Computed values

| Crystal | Symmetry | Method | Refractive index at 589 nm normal to the ab plane | Refractive index along the b axis at 589 nm | Refractive index na at 589 nm |
|---|---|---|---|---|---|
| FePS3 | C2/m | r2SCAN+rVV10 shifted to the HSE06 gap | 2.26 | 2.75 | 3.10 |